Relaxed structures from a DFT study of the step F* + H* → HF (earlier: HF dissociates at a bond to H) on bare Ir(111)

They can include metastable forms, forms that only their symmetry keeps from distorting, and reference structures, such as a clean host or a free molecule. Many lattices were held, and may come from another functional. Learned potentials proposed many of the starting structures, and made any amorphous part.

A slab (1 F, 1 H and 64 Ir atoms), relaxed in r2SCAN+rVV10 with the first 32 atoms held:
66
Lattice="10.8437 0 0 -5.4218 9.3909 0 0 0 19" pbc="T T F"
Ir 0 1.565 4.75
Ir 2.711 1.565 4.75
Ir 5.422 1.565 4.75
Ir 8.133 1.565 4.75
Ir -1.355 3.913 4.75
Ir 1.355 3.913 4.75
Ir 4.066 3.913 4.75
Ir 6.777 3.913 4.75
Ir -2.711 6.261 4.75
Ir 0 6.261 4.75
Ir 2.711 6.261 4.75
Ir 5.422 6.261 4.75
Ir -4.066 8.608 4.75
Ir -1.355 8.608 4.75
Ir 1.355 8.608 4.75
Ir 4.066 8.608 4.75
Ir 1.355 0.783 6.963
Ir 4.066 0.783 6.963
Ir 6.777 0.783 6.963
Ir 9.488 0.783 6.963
Ir 0 3.13 6.963
Ir 2.711 3.13 6.963
Ir 5.422 3.13 6.963
Ir 8.133 3.13 6.963
Ir -1.356 5.478 6.963
Ir 1.355 5.478 6.963
Ir 4.066 5.478 6.963
Ir 6.777 5.478 6.963
Ir -2.711 7.826 6.963
Ir 0 7.826 6.963
Ir 2.711 7.826 6.963
Ir 5.422 7.826 6.963
Ir 0.008 -0.001 9.15
Ir 4.068 2.347 9.154
Ir 6.782 2.346 9.153
Ir -1.349 2.351 9.155
Ir 1.359 2.361 9.184
Ir -2.701 4.695 9.159
Ir 0.014 4.687 9.192
Ir 2.701 4.685 9.184
Ir 5.426 4.693 9.152
Ir -4.056 7.037 9.152
Ir -1.35 7.035 9.159
Ir 1.356 7.035 9.155
Ir 4.071 7.037 9.15
Ir -2.707 9.389 9.152
Ir 0.004 9.387 9.153
Ir 2.717 9.388 9.152
Ir -0.011 1.546 11.331
Ir 2.73 1.543 11.333
Ir 5.429 1.561 11.34
Ir 8.133 1.558 11.338
Ir 4.095 3.907 11.334
Ir 6.765 3.902 11.34
Ir 2.722 6.28 11.331
Ir 5.421 6.26 11.337
Ir -4.067 8.609 11.337
Ir -1.352 8.624 11.339
Ir 1.362 8.611 11.338
Ir 4.07 8.607 11.338
Ir -1.376 3.869 11.36
Ir 1.376 3.901 11.403
Ir -2.744 6.279 11.367
Ir 0.028 6.3 11.36
H -1.359 5.482 12.361
F 1.354 3.916 13.359

A slab (1 F, 1 H and 64 Ir atoms), relaxed in rev-vdW-DF2 with the first 32 atoms held:
66
Lattice="10.8437 0 0 -5.4218 9.3909 0 0 0 19" pbc="T T F"
Ir 0 1.565 4.75
Ir 2.711 1.565 4.75
Ir 5.422 1.565 4.75
Ir 8.133 1.565 4.75
Ir -1.355 3.913 4.75
Ir 1.355 3.913 4.75
Ir 4.066 3.913 4.75
Ir 6.777 3.913 4.75
Ir -2.711 6.261 4.75
Ir 0 6.261 4.75
Ir 2.711 6.261 4.75
Ir 5.422 6.261 4.75
Ir -4.066 8.608 4.75
Ir -1.355 8.608 4.75
Ir 1.355 8.608 4.75
Ir 4.066 8.608 4.75
Ir 1.355 0.783 6.963
Ir 4.066 0.783 6.963
Ir 6.777 0.783 6.963
Ir 9.488 0.783 6.963
Ir 0 3.13 6.963
Ir 2.711 3.13 6.963
Ir 5.422 3.13 6.963
Ir 8.133 3.13 6.963
Ir -1.356 5.478 6.963
Ir 1.355 5.478 6.963
Ir 4.066 5.478 6.963
Ir 6.777 5.478 6.963
Ir -2.711 7.826 6.963
Ir 0 7.826 6.963
Ir 2.711 7.826 6.963
Ir 5.422 7.826 6.963
Ir 0.007 -0.001 9.165
Ir 4.067 2.347 9.169
Ir 6.781 2.347 9.168
Ir -1.35 2.352 9.17
Ir 1.358 2.361 9.199
Ir -2.703 4.695 9.174
Ir 0.013 4.688 9.206
Ir 2.701 4.686 9.199
Ir 5.425 4.693 9.166
Ir -4.057 7.038 9.168
Ir -1.351 7.036 9.174
Ir 1.355 7.036 9.17
Ir 4.07 7.038 9.165
Ir -2.708 9.389 9.166
Ir 0.003 9.388 9.168
Ir 2.715 9.388 9.167
Ir -0.012 1.547 11.359
Ir 2.728 1.545 11.362
Ir 5.427 1.562 11.369
Ir 8.132 1.558 11.366
Ir -1.376 3.872 11.387
Ir 1.374 3.902 11.435
Ir 4.092 3.908 11.362
Ir 6.765 3.904 11.368
Ir -2.743 6.279 11.395
Ir 0.026 6.299 11.387
Ir 2.72 6.279 11.359
Ir 5.42 6.261 11.365
Ir -4.068 8.61 11.366
Ir -1.354 8.623 11.368
Ir 1.361 8.613 11.367
Ir 4.068 8.607 11.367
H -1.362 5.483 12.421
F 1.349 3.918 13.403

A slab (1 F, 1 H and 64 Ir atoms), relaxed in PBEsol with the first 32 atoms held:
66
Lattice="10.8437 0 0 -5.4218 9.3909 0 0 0 19" pbc="T T F"
Ir 0 1.565 4.75
Ir 2.711 1.565 4.75
Ir 5.422 1.565 4.75
Ir 8.133 1.565 4.75
Ir -1.355 3.913 4.75
Ir 1.355 3.913 4.75
Ir 4.066 3.913 4.75
Ir 6.777 3.913 4.75
Ir -2.711 6.261 4.75
Ir 0 6.261 4.75
Ir 2.711 6.261 4.75
Ir 5.422 6.261 4.75
Ir -4.066 8.608 4.75
Ir -1.355 8.608 4.75
Ir 1.355 8.608 4.75
Ir 4.066 8.608 4.75
Ir 1.355 0.783 6.963
Ir 4.066 0.783 6.963
Ir 6.777 0.783 6.963
Ir 9.488 0.783 6.963
Ir 0 3.13 6.963
Ir 2.711 3.13 6.963
Ir 5.422 3.13 6.963
Ir 8.133 3.13 6.963
Ir -1.356 5.478 6.963
Ir 1.355 5.478 6.963
Ir 4.066 5.478 6.963
Ir 6.777 5.478 6.963
Ir -2.711 7.826 6.963
Ir 0 7.826 6.963
Ir 2.711 7.826 6.963
Ir 5.422 7.826 6.963
Ir 0.007 0 9.136
Ir 4.067 2.347 9.141
Ir 6.782 2.346 9.139
Ir -1.35 2.351 9.14
Ir -2.702 4.695 9.145
Ir 5.425 4.693 9.138
Ir -4.058 7.038 9.138
Ir -1.351 7.036 9.145
Ir 1.356 7.037 9.14
Ir 4.07 7.037 9.136
Ir -2.708 9.389 9.138
Ir 0.003 9.388 9.139
Ir 2.716 9.388 9.139
Ir 1.358 2.363 9.171
Ir 0.015 4.687 9.178
Ir 2.699 4.685 9.171
Ir -0.013 1.546 11.305
Ir 2.73 1.543 11.307
Ir 5.428 1.562 11.313
Ir 8.133 1.559 11.311
Ir -1.378 3.871 11.332
Ir 4.095 3.907 11.307
Ir 6.765 3.903 11.313
Ir -2.743 6.279 11.337
Ir 0.025 6.3 11.332
Ir 2.721 6.282 11.305
Ir 5.42 6.261 11.31
Ir -4.068 8.609 11.31
Ir -1.353 8.624 11.313
Ir 1.361 8.612 11.311
Ir 4.069 8.607 11.311
Ir 1.376 3.901 11.38
H -1.359 5.482 12.341
F 1.354 3.913 13.327
